crystal & space group & system & functional & remark & surface energy γ [J m⁻²] \\
\hline
Na2HgSnSe4 & I-4 & (100) surface plane, 16.8 Å film & AM05 & doubtful: it includes the strain energy of another functional's geometry & 0.2 \\
CaB2C2 & I4/mcm & (100) surface, 10.7 Å film & revTPSS & doubtful: it includes the strain energy of another functional's geometry & 2.3 \\
SrIn2N2 & P63/mmc & (11-20) surface, 5.2 Å film & r2SCAN & - & 1.3 \\
B2 LuCd & - & (110) surface plane, 12.8 Å film & HSE06 & doubtful: it includes the strain energy of another functional's geometry & 1.1 \\